{"formula": "GaBN2", "sg": "No. 187", "xc": "rev-vdW-DF2", "me* [m_e]": 0.77}
{"formula": "NiGe", "sg": "No. 59", "xc": "r2SCAN meta-GGA", "D(E) averaged from about 0.2 eV below to about 0.2 eV above EF [states/eV per atom]": 0.303, "mean carrier speed at the Fermi energy [10⁵ m/s]": 5.998}
{"formula": "MoSeTe", "case": "free-standing 2D crystal, biaxially strained in plane by -0.75%", "xc": "AM05", "remark": "doubtful", "ionization potential [eV]": 4.8}
{"formula": "bcc Fe", "sg": "Im-3m", "experimental value": "bulk modulus 168.3 GPa (isothermal)", "xc": "r2SCAN meta-GGA", "incompressibility [GPa]": 165}
{"formula": "scheelite-type HfSiO4", "xc": "GGA-PBEsol", "wavenumber of the lowest-lying optical phonon at the Brillouin zone centre (negative if imaginary) [cm⁻¹]": 148.6}
{"formula": "Sn2ZrTiO6", "sg": "No. 99", "xc": "RPBE", "calculated direct band gap [eV]": 1.663}
{"formula": "PtNiGeSi", "sg": "No. 6", "case": "biaxially strained by +1.2% in the (001) plane", "xc": "GGA-PBE", "distance from platinum to the furthest atom in its first coordination sphere [Å]": 2.991, "strain along the (001) plane normal [%]": -1.301}
{"formula": "Pd5SiSn", "sg": "No. 160", "case": "pressure: 8 GPa", "xc": "GGA-PBE", "mass per unit volume [g/cm^3]": 10.44, "average nearest-neighbor distance [Å]": 2.528, "shortest Si–neighbor distance in the first coordination shell [Å]": 2.315, "distance from silicon to the furthest atom in its first coordination sphere [Å]": 2.742, "volumetric change [%]": -8.403}
{"formula": "Cu2O", "sg": "No. 224", "case": "ε_[110] = +1.5%, uniaxial", "experimental value": "unstrained Cu2O (Pn-3m): band gap 2.1 eV (direct)", "xc": "HSE06 hybrid DFT", "calculated direct band gap [eV]": 2.049}
{"formula": "CuAu-ordered GaAlN2", "sg": "No. 115", "case": "ε_[001] = +3%, uniaxial", "xc": "revTPSS", "calculated direct band gap [eV]": 2.554}
{"formula": "WMoO6", "sg": "No. 74", "case": "+1.5% strain along [010], no Poisson relaxation", "xc": "r2SCAN meta-GGA", "calculated band-gap energy [eV]": 0.5}
{"formula": "L12 Ni3Fe", "sg": "No. 221", "experimental value": "ordered moment 3 μB (for Fe, ordered alloy, approximate value, neutron scattering)", "xc": "DFT-LDA", "D(E) averaged from about 0.2 eV below to about 0.2 eV above EF [states/eV per atom]": 0.780, "mean carrier speed at the Fermi energy [10⁵ m/s]": 2.776, "near-EF spin polarization [%]": -59.57, "maximum local spin moment [μB]": 2.701}
{"formula": "Co2AuIn2", "sg": "No. 156", "xc": "PET-OMat-S (machine-learned potential)", "mean atomic volume [Å³/atom]": 17}
{"formula": "Zr2Ti2NbN5", "sg": "No. 12", "case": "biaxially strained by -1% in the (001) plane", "xc": "rev-vdW-DF2", "D(E) averaged from about 0.2 eV below to about 0.2 eV above EF [states/eV per atom]": 0.392, "total energy per atom referenced to zero strain [meV/atom]": 3.582, "average in-plane stress (tensile positive) [GPa]": -5.403}
{"formula": "Pt3PdGe2Si2", "sg": "No. 6", "case": "pressure: 4 GPa", "xc": "GGA-PBEsol", "D(E) averaged from about 0.2 eV below to about 0.2 eV above EF [states/eV per atom]": 0.256}
{"formula": "K2AgAlCl6", "sg": "No. 225", "case": "biaxially strained by +1.6% in the (001) plane", "xc": "GLLB-SC", "me* [m_e]": 0.36}